Simulation summary

We ran ωB97X-D3(BJ) on gaseous Rh(CH2CHCHCH2)(CH3S) and found that its permanent dipole moment is 3.30 D.
We ran r2SCAN+rVV10 on rev-vdW-DF2 geometries on an ordered monolayer of the carboxylic acid C13H26O2 (R-COOH → RCOO* + H*, R = dodecyl, H* on a surface anion) on clean rutile GeO2 (110) surface (2.8 molecules/nm², 1 per cell) (remark: not checked against measurements; sensitive to the slab's thickness) and found that its average reaction energy per adsorbate (uncoated surface and gas as reference, negative = favourable) is -3.22 eV.
We ran ωB97X-D3(BJ) on gaseous Pt(CO)3(PMe3)⁺ (doublet, cation of: tricarbonyl(trimethylphosphine)platinum) and found that its net atomic charge of platinum in the Hirshfeld scheme is 0.22 e, its lowest CO ligand charge (Hirshfeld) is 0.08 e, its highest Hirshfeld charge on any carbonyl ligand is 0.12 e, its sum of Hirshfeld atomic charges over the trimethylphosphine ligand is 0.50 e, its Hirshfeld atomic spin population of platinum is 0.38 and its minimum Hirshfeld spin population on a single CO ligand is 0.13.
When F on O's site next to F on O's site in α-Al2O3 (space group R-3c) (charge -1, spin 1/2, about C1 symmetry, nucleus: Al with 5 O at 1.89 to 2.07 Å, 2.61 Å from the atom with the most spin) is calculated with PBEsol on HSE06 geometries (remark: this charge is never the stable one; the isotropic part lacks core polarization), the ²⁷Al Fermi contact coupling A_iso is 578 MHz and the axial part b of the aluminum-27 hyperfine interaction (A∥ = A_iso + 2b) is 17.0 MHz.
We ran BEEF-vdW on rescaled rev-vdW-DF2 geometries on penetration of atomic boron into the scandium-terminated (010) surface of ScSi (axes c < a < b, 1.7 B atoms/nm², from its most stable site up to 2.15 Å deep to that 2.15 to 4.3 Å deep) (remark: not checked against measurements; run without spin, though it may be magnetic; metastable, as a structure with a displaced host atom lies over 1 eV lower; the saddle leads to a state with a displaced host atom; not the effective barrier, as the route passes a lower minimum that would trap the atom) and found that its saddle-point energy relative to the initial site, ZPE not included is 0.75 eV.
We ran DFT-HSE06 on a nearest-neighbor N_O–Ga_In pair in bixbyite indium(III) oxide (lowest-energy configuration for each charge state) (remark: not checked against measurements) and found that its P_min (q = +1, E_F at VBM), lowest principal value of the elastic dipole tensor P_ij (P > 0 for expansion) is -12.9 eV, its second-largest principal value of the elastic dipole tensor P_ij at q = +1 with the Fermi level at the valence band edge (positive sign for expansion) is -4.1 eV and its maximum eigenvalue of the elastic dipole tensor P_ij for q = +1 and E_F = E_VBM (positive = expansive) is 3.7 eV.
When the gas-phase dissociative ionization e⁻ + NbCl5(NMe3) → NbCl5 + NMe3⁺ + 2 e⁻ is calculated with ωB97M-V//ωB97X-D3(BJ) (remark: not checked against measurements), the 0 K thermochemical threshold energy is 8.69 eV.
We ran DFT-r2SCAN on a Na_Al center in aluminum (space group Fm-3m) and found that its magnetic moment on the Na atom is 0 μ_B, its defect relaxation volume is 9.5 Å³ and its d_min(Na-Al) is 2.89 Å.
When MgZnO2 (Pmc2₁) with 3.12% Ce on the Zn site, 6.6×10²⁰ Ce atoms/cm³ (ordered alloy, periodically repeated neutral dopants, lattice constants fixed at the undoped r2SCAN values, no SOC) is calculated with DFT-r2SCAN (remark: not checked against measurements; its carriers are neither clearly free nor bound), the net magnetisation per impurity atom is 1.01 μ_B, the magnetic moment of the cerium atom is 0.88 μ_B and the spin moment on the atoms adjacent to Ce is -0.04 μ_B.
When GaAlAs2 (P-4m2) with Mg on 12.5% of the Al sites (1.4×10²¹ cm⁻³) (ordered alloy, periodic array of neutral dopants, at the undoped r2SCAN lattice) is calculated with DFT-r2SCAN (remark: not checked against measurements), the mean stress-free linear lattice strain is 0.314 %, the fractional change in the c lattice constant if the supercell were relaxed is 0.374 %, the in-plane lattice strain (⊥ c) on relaxing the cell is 0.284 %, the doping-induced linear strain coefficient β (ε = βN) is 2.29 Å³ and the calculated lattice-strain contribution to the doping-induced band gap change is -0.032 eV.
We ran rev-vdW-DF2//r2SCAN+rVV10 on the reaction Al(CH3)2* → AlCH3* + CH3(g) (desorption of a radical) at a surface As atom on otherwise clean InAs(110) surface (surface cell area 1.57 nm²) (remark: not checked against measurements) and found that its desorption energy, ΔE_des is 2.79 eV.
We ran PBEsol on HSE06 geometries on a nearest-neighbor La_Hf–F_O pair in monoclinic hafnia (space group P21/c) (charge -1, spin 1/2, on the O site with 3 Hf at a mean 2.08 Å, about C1 symmetry, nucleus: Hf with 7 O at 2.05 to 2.23 Å, 3.54 Å from the atom with the most spin) (remark: hardly checked against measurements for such a metal; this charge is never the stable one; the orbital term is left out, and may be large; the isotropic part lacks core polarization) and found that its A_iso(¹⁷⁷Hf) is 12.2 MHz and its ¹⁷⁷Hf anisotropic hyperfine parameter b (A∥ = a + 2b) is -0.38 MHz.